First-principles data

Within a learned potential, a-(Al2O3)0.488(MgO)0.45(Ta2O5)0.062 is found to have a mass density ρ_m of 3.545 g cm⁻³, an atomic number density of 84.57 atoms/nm³ and an average cation coordination of 4.62.

Within r2SCAN+D3, a-Ge21.5As14S64.5 (remark: a learned potential made the glass) is found to have a calculated band gap excluding tail states of 2.34 eV.

a-C (2.869 g/cc) was studied in r2SCAN+rVV10 (remark: a learned potential made the glass), where its Young modulus equals 569 GPa, its average number of nearest neighbors per atom equals 3.54, its average bond distance equals 1.516 Å, its formation energy per atom equals 0.648 eV atom⁻¹ and its p equals -0.050 GPa.

a-As17Se63S20 was studied in r2SCAN (remark: a learned potential made the glass), where its static dielectric constant equals 8.27.

amorphous P15Ge11Te39Se35 was studied in r2SCAN+rVV10 (remark: a learned potential made the glass), where its material density equals 4.652 g cm⁻³, its Young modulus equals 16.4 GPa, its average number of nearest neighbors per atom equals 2.44, its average bond distance equals 2.499 Å and its formation energy per atom equals 0.00900 eV atom⁻¹.

a-(BaO)0.45(B2O3)0.183(SiO2)0.367 was studied in r2SCAN with HSE06's shift (remark: a learned potential made the glass), where its calculated optical band gap (Tauc) equals 6.17 eV and its index of refraction at 633 nm equals 1.643.

Within r2SCAN, a-Ge17Sb20Te36S27 (remark: a learned potential made the glass) is found to have a static dielectric constant of 24.1.

Within r2SCAN+rVV10, amorphous As46Ge24Te30 (remark: a learned potential made the glass) is found to have a material density of 5.157 g cm⁻³, a Young modulus of 28.6 GPa, an average number of nearest neighbors per atom of 2.94, an average bond distance of 2.558 Å and a formation energy per atom of 0.0863 eV atom⁻¹.

amorphous Ge34Ga24Se22Te20 was studied in r2SCAN (remark: a learned potential made the glass), where its static dielectric constant equals 17.9.

Within r2SCAN with HSE06's shift, a-As7Sb39Te54 (remark: a learned potential made the glass) is found to have an index of refraction at 1550 nm of 5.238.

Within r2SCAN with HSE06's shift, amorphous lanthanum titanium oxide (La0.53Ti0.47O1.735) (remark: a learned potential made the glass) is found to have a calculated optical band gap (Tauc) of 4.59 eV and an index of refraction at 633 nm of 2.146.

amorphous Al37Zn25Si24B14 oxide was studied in r2SCAN (remark: a learned potential made the glass), where its static dielectric constant equals 7.60.

amorphous Fe65Al20B15 was studied in r2SCAN (remark: a learned potential made the glass), where its material density equals 6.324 g cm⁻³, its average number of nearest neighbors per atom equals 12.2, its average bond distance equals 2.525 Å and its formation energy per atom equals -0.0400 eV atom⁻¹.

a-Si0.41Y0.32Al0.27O1.24N0.31 was studied in r2SCAN with HSE06's shift (remark: a learned potential made the glass), where its calculated optical band gap (Tauc) equals 5.24 eV and its index of refraction at 633 nm equals 1.810.

Within r2SCAN+rVV10, a-Ge46Si15Te5Se34 (remark: a learned potential made the glass) is found to have a material density of 4.477 g cm⁻³, a Young modulus of 40.2 GPa, an average number of nearest neighbors per atom of 3.22, an average bond distance of 2.444 Å and a formation energy per atom of -0.0576 eV atom⁻¹.

Within r2SCAN with HSE06's shift, a-Sn13As50Te37 (remark: a learned potential made the glass) is found to have an index of refraction at 1550 nm of 4.673.

Within r2SCAN+rVV10, amorphous C65B25N10 at 2.802 g/cm³ (remark: a learned potential made the glass) is found to have a Young modulus of 445 GPa, an average number of nearest neighbors per atom of 3.55, an average bond distance of 1.531 Å, a formation energy per atom of 0.292 eV atom⁻¹ and a p of 9.2 GPa.

Within r2SCAN+rVV10, a-(SiO2)0.78(Al2O3)0.189(Na2O)0.03 (remark: a learned potential made the glass) is found to have a material density of 2.454 g cm⁻³, a Young modulus of 78.7 GPa, an average cation CN of 4.11, an average bond distance of 1.723 Å and a formation energy per atom of -3.00 eV atom⁻¹.

a-Ge40As10Te50 (at.%) was studied in r2SCAN+rVV10 (remark: a learned potential made the glass), where its material density equals 5.417 g cm⁻³, its Young modulus equals 27.7 GPa, its average number of nearest neighbors per atom equals 2.95, its average bond distance equals 2.672 Å and its formation energy per atom equals 0.0654 eV atom⁻¹.

Within r2SCAN with HSE06's shift, amorphous Ga35Si30W20Zn15 oxide (remark: a learned potential made the glass) is found to have a calculated optical band gap (Tauc) of 4.43 eV and an index of refraction at 633 nm of 1.728.

a-As29Te14.2S56.8 was studied in HSE06 (remark: a learned potential made the glass), where its calculated band gap excluding tail states equals 2.16 eV.

Within r2SCAN, a-(SiO2)0.621(La2O3)0.248(Al2O3)0.131 (remark: a learned potential made the glass) is found to have a calculated electronic band gap taking tail states into account of 4.44 eV.

a-Hf0.52Si0.48O0.8N0.8 was studied in r2SCAN+rVV10 (remark: a learned potential made the glass), where its material density equals 6.892 g cm⁻³, its Young modulus equals 165 GPa, its average cation CN equals 5.06, its average bond distance equals 1.977 Å and its formation energy per atom equals -2.34 eV atom⁻¹.

Within r2SCAN+rVV10, a-Sn9Ge50Si11S30 (remark: a learned potential made the glass) is found to have a material density of 4.225 g cm⁻³, a Young modulus of 59.7 GPa, an average number of nearest neighbors per atom of 3.41, an average bond distance of 2.436 Å and a formation energy per atom of -0.108 eV atom⁻¹.

Within r2SCAN+rVV10, a-C53H47 (at.%, 1.993 g/cc) (remark: a learned potential made the glass) is found to have a Young modulus of 173 GPa, an average number of nearest neighbors per atom of 3.54, an average bond distance of 1.486 Å, a formation energy per atom of 0.132 eV atom⁻¹ and a p of 16 GPa.

Within r2SCAN, amorphous Co53Ni24Y18Si5 (remark: a learned potential made the glass) is found to have a material density of 7.373 g cm⁻³, an average number of nearest neighbors per atom of 11.9, an average bond distance of 2.684 Å and a formation energy per atom of -0.0823 eV atom⁻¹.

amorphous As24Ge11.5Te64.5 was studied in a learned potential, where its mass density ρ_m equals 5.319 g cm⁻³, its atomic number density equals 29.49 atoms/nm³ and its average number of nearest neighbors per atom equals 2.594.

a-B10C90 (at.%, 3.100 g/cc) was studied in r2SCAN+rVV10 (remark: a learned potential made the glass), where its Young modulus equals 717 GPa, its average number of nearest neighbors per atom equals 3.85, its average bond distance equals 1.551 Å, its formation energy per atom equals 0.556 eV atom⁻¹ and its p equals 6.6 GPa.

a-(Ga2O3)0.461(ZnO)0.438(In2O3)0.102 was studied in r2SCAN+rVV10 (remark: a learned potential made the glass), where its material density equals 5.550 g cm⁻³, its Young modulus equals 105 GPa, its average cation CN equals 4.59, its average bond distance equals 1.952 Å and its formation energy per atom equals -1.87 eV atom⁻¹.

Within r2SCAN with HSE06's shift, amorphous Sb40Se46Te14 (remark: a learned potential made the glass) is found to have an index of refraction at 1550 nm of 3.605.

Within r2SCAN+rVV10, a-Si20C11N27H42 (at.%, 2.480 g/cc) (remark: a learned potential made the glass) is found to have a Young modulus of 165 GPa, an average number of nearest neighbors per atom of 3.65, an average bond distance of 1.749 Å, a formation energy per atom of -0.520 eV atom⁻¹ and a p of 9.3 GPa.

Within r2SCAN with HSE06's shift, a-(ZrO2)0.61(Bi2O3)0.22(TiO2)0.171 (remark: a learned potential made the glass) is found to have a calculated optical band gap (Tauc) of 3.76 eV and an index of refraction at 633 nm of 2.317.